Calculated properties

Within r²SCAN, a Zn atom (bonded to 4 O; to 5 O without the defect; 2.47 Å from the defect) at an O vacancy holding one H (charge -1; as H on metal; the missing O was bonded to 2 In and 2 Zn; nearest metals Zn at 1.7 Å, Zn at 1.9 Å, In at 2.4 Å, Zn at 2.5 Å and Ga at 3.2 Å) in amorphous oxide with a metal composition of In:Ga:Zn = 3:1:1 (remark: such values missed their lab check; a learned potential made the glass; it may ionize in a larger cell; metals trap two of the electrons, and in HSE06 such forms are almost never as stable as charge +1; includes a lasting rearrangement of the glass) is found to have a quadrupole coupling C_Q of ⁶⁷Zn of 8.9 MHz and a field-gradient asymmetry η of 0.86. C on O's site next to Ca on Al's site in alpha-Al2O3 [R-3c] (charge -1, spin 1, about C1 symmetry, nucleus: C with 3 Al at 1.91 to 2.08 Å and 1 Ca at 2.34 Å, part of the defect and with the most spin) was studied in HSE, where its principal ¹³C hyperfine value (smallest in size) equals -45.9 MHz, its principal ¹³C hyperfine value (middle in size) equals 55.9 MHz, its principal ¹³C hyperfine value (largest in size) equals 65.8 MHz and its core-polarization part of the isotropic ¹³C hyperfine coupling equals -79.8 MHz. Within r²SCAN+rVV10//rev-vdW-DF2, the CHC(C)NCCHN* fragmentation step giving CHC(C)N* + CCHN* on a CoSi₂(110) slab with an Co/Si mixed termination (remark: the same calculation in rev-vdW-DF2 missed its lab check) is found to have an activation barrier from the adsorbed reactant of 0.89 eV. Within DD-RSH-CAM + a hydrogenic model with r²SCAN's band mass, interstitial K in In3AlAs4 [P-43m] (an ordered alloy) (remark: a lower state may be missing; spin-orbit coupling matters here, and is left out; this method missed its lab check) is found to have a transition level above valence band (+1/0) of 1.15 eV and a transition level below conduction band (+1/0) of 0.00 eV. interstitial oxygen near the interface between amorphous HfO₂ and the underlying amorphous InGaZn₄O₇ (at a depth of 4.3 Å in amorphous HfO₂ from interface 1, bonded to 2 Hf + 1 O for q = +2 and to 3 Hf for q = -2) was studied in r²SCAN (remark: one site in one model; one charge is only metastable; not converged with the cell's size; the same calculation in HSE06 missed its lab check), where its transition level above valence band of amorphous InGaZn4O7 (0/-1) equals 1.48 eV. Within RPBE//rev-vdW-DF2, CH3 adsorbed on Si-terminated C54-TiSi2(111) precovered with 8.8 Si per nm² (1.36 nm² cell) (remark: the same calculation in rev-vdW-DF2 missed its lab check on clean surfaces) is found to have an adsorption energy (negative if bound) of -2.17 eV and a change in adsorption energy from the clean surface (positive if weaker) of -0.45 eV. Within PBEsol ΔSCF on r²SCAN+rVV10 geometries, a surface N atom (bonded to 2 H and 2 Si; donating 2 H bonds to O; 1.3 Å below the adsorbate-free surface's top heavy atom) beside intact adsorbed BCl3 on β-Si₃N₄ (0001) with surface densities of 6.0 nm⁻² for OH and 6.0 nm⁻² for NH (adsorbed at an areal density of 0.67/nm²) (remark: its lab check passed, but had no case like this; the surface is metastable, as it has a lower form; a bond of the surface opens) is found to have a core-level N 1s binding energy (from the vacuum level of the adsorbate-free surface, calibrated to one measured line) of 405.57 eV and a core-level N 1s binding-energy shift (relative to the substrate's own line) of 2.65 eV. Au on Ga's site in wurtzite GaN [P63mc] (charge -1, spin 1/2, about C3v symmetry, nucleus: Au with 4 N at 2.15 to 2.22 Å, part of the defect and with the most spin) was studied in r²SCAN on HSE06 geometries (remark: transition-metal guests' couplings missed their lab check; the orbital term is left out, and may be large), where its isotropic ¹⁹⁷Au hyperfine coupling a equals -91.3 MHz and its axial ¹⁹⁷Au hyperfine coupling b (A∥ = a + 2b) equals 24.9 MHz. A Zn atom (bonded to 4 O; 2.42 Å from the defect) at an O vacancy holding two H (charge 0; as two H on metals; the missing O was bonded to 2 Ga and 1 Zn; nearest metals Ga at 1.8 Å, Ga at 2.4 Å, Zn at 2.6 Å, Ga at 3.0 Å and Ga at 3.6 Å) in amorphous In-Ga-Zn oxide (In:Ga:Zn = 1:4:1) was studied in r²SCAN (remark: such values missed their lab check; a learned potential made the glass; includes a lasting rearrangement of the glass), where its quadrupole coupling C_Q of ⁶⁷Zn equals 28.7 MHz and its field-gradient asymmetry η equals 0.82. Within r²SCAN, a Zn atom (bonded to 4 O; 3.48 Å from the defect) at an O vacancy (charge 0; the missing O was bonded to 1 In and 2 Zn; nearest metals Zn at 1.6 Å, Zn at 1.7 Å, In at 1.8 Å, Zn at 2.8 Å and In at 3.0 Å) in amorphous oxide with a metal composition of In:Ga:Zn = 1:1:4 (remark: not checked against measurements; a learned potential made the glass; with the core hole its sign may differ) is found to have an initial-state Zn 1s binding-energy shift (relative to its element's mean in the defect-free film) of -0.53 eV and an initial-state Zn 1s binding-energy shift (relative to the same atom without the defect) of -0.05 eV. Within LC-ωPBE-D3(BJ)/SMD//B3LYP-D4, Y-O bond breaking by H₂O₂(aq), without O-O scission, in Y₂O₃ modeled as an Y(OH)F(H₂O)-OY(OH)₂(H₂O) cluster (explicit solvation by 3 further H2O, 1 mol dm⁻³ etchant, mechanism in which the metal first coordinates the new ligand) (remark: this method missed its lab check; the change with temperature is unreliable; the metal has fewer neighbors than in many solids, so may react far more easily than its film; the metal may hold too few waters; ωB97M-V's barriers on metals are below measured ones; forms with a further bridge, which can be much lower, were left out) is found to have a log10 of the Eyring rate per bond in s⁻¹ (80 °C, 1 mol/L of etchant) of 7.0. Zn randomly substituted for W in cubic W [Im3̄m, no. 229] (concentration of 6.0 per 100 host sites, no thermal vibrations, isotropic average) was studied in LDA + Kubo-Greenwood on PBEsol geometries (remark: spin-orbit coupling, which is left out, would probably raise it), where its residual resistivity equals 47.3 μΩ cm and its residual resistivity per defect concentration equals 7.9 μΩ cm per % of sites. In_2/4H-SiC(0001) with each topmost Si atom capped by one H (most stable cluster geometry obtained, surface reaction not included) was studied in HSE06+D3(BJ)//r²SCAN+rVV10 (remark: the same calculation in r2SCAN+rVV10 missed its lab check), where its binding energy per atom against isolated adatoms (positive if bound) equals 0.57 eV, its energy to detach one atom as an isolated adatom equals 1.14 eV and its binding energy per atom against free atoms (positive if bound) equals 1.13 eV. Within rev-vdW-DF2, dissociation of adsorbed SiF₂CH₃ into adsorbed CH₃ and SiF₂ on the (110) surface of tetragonal MoSi₂, Mo/Si-terminated (remark: not checked against measurements) is found to have a reaction energy (each species adsorbed separately) of 0.46 eV. Within HISS + transition-state theory with r²SCAN prefactors, a molecule of N₂ occupying an interstice in an amorphous oxide of In and Zn in the atomic ratio 2:1 (mean over sites next to voids) (remark: a learned potential made the glass; not checked against measurements; a lower hop is often missed; one hop doesn't show how mobile it is) is found to have a log10 of the lowest-barrier hop's rate per second (charge 0, N2 moves to another place, at 100 °C) of -4.5, a log10 of the lowest-barrier hop's rate per second (charge 0, N2 moves to another place, at 250 °C) of 0.3 and a log10 of the lowest-barrier hop's rate per second (charge 0, N2 moves to another place, at 400 °C) of 3.0. the reaction Co(iPr-amd)2* → Co(CH3CH(CH3)NC(CH3)NC(CH3)CH3)(iPr-amd)* + H* on Co/Si-terminated CoSi(100) precovered with 14.1 Si per nm² (1.56 nm² cell, iPr-amd: N,N'-diisopropylacetamidinate) was studied in rev-vdW-DF2 (remark: this method missed its lab check on clean surfaces' barriers; the surface itself rearranges; DFT didn't follow the whole path), where its activation barrier from the adsorbed reactant equals 1.32 eV and its energy of the transition state relative to the gas-phase reactant equals -0.94 eV.